DFT results

yttrium zirconium phosphide Y2ZrP3 (I4/mmm), (100) surface plane, 7.7 Å thick film
functional: HSE06 hybrid DFT
calculated band gap: 0.0 eV

BaBOF3 (P2_1/c), H on the F site (site 2 of 3), 1 out of 24
functional: HSE06 hybrid DFT
calculated widest gap near the Fermi level: 6.670 eV
calculated gap between filled and empty levels: 6.670 eV

zinc-blende CdSe (F-43m), (110) surface, 10.8 Å film
functional: PBE0@PBE
electron affinity: 3.9 eV
measured: CdSe (hexagonal, P63mc): electron affinity = 4.95 eV

barium nickel germanide BaNiGe (Cmce), (001) surface plane, 3.9 Å thick film
functional: r2SCAN meta-GGA
electron affinity: 3.8 eV

AuCu4 (Immm), (010) surface, 7.1 Å film
functional: r2SCAN meta-GGA
work function: 4.5 eV

yttrium cobalt germanide Y2Co3Ge (R-3m), Sc on the Y site, 1 out of 8
functional: r²SCAN+SOC
substitution energy: -0.4 eV

vanadium gallium carbide V6Ga2C (I4/mmm)
functional: r2SCAN meta-GGA
lattice constant a: 5.751 Å
lattice constant c: 6.923 Å
density: 6.629 g/cm³
mean distance to the nearest neighbour: 2.153 Å
shortest distance between two atoms: 1.967 Å

L12 Al3Zr(111) surface, 11.8 Å thick film
functional: DFT-LDA
calculated band gap: 0.0 eV
measured: bulk Al3Zr (tetragonal, I4/mmm): band gap = 0 eV (a metal, no gap)